Formula & Space group & Functional & Result \\
\hline
Cs3Y2(NH2)9 & R-3c, No. 167 & DFT-r2SCAN & mean net atomic charge of Cs from Bader analysis 0.83 e; mean net atomic charge of Y from Bader analysis 2.22 e; mean net atomic charge of N from Bader analysis -1.39 e; mean net atomic charge of H from Bader analysis 0.31 e \\
Rh3Pd2Pt3 & C2/m & DFT-r2SCAN & mean net atomic charge of Rh from Bader analysis 0.17 e; mean net atomic charge of Pd from Bader analysis 0.04 e; mean net atomic charge of Pt from Bader analysis -0.20 e \\
Ba3NbAs4 & Pnma, No. 62 & r²SCAN+rVV10 & mean net atomic charge of Ba from Bader analysis 1.32 e; mean net atomic charge of Nb from Bader analysis 1.21 e; mean net atomic charge of As from Bader analysis -1.29 e \\
KRhP & P4/nmm, No. 129 & r²SCAN+rVV10 & mean net atomic charge of K from Bader analysis 0.60 e; mean net atomic charge of Rh from Bader analysis -0.15 e; mean net atomic charge of P from Bader analysis -0.41 e \\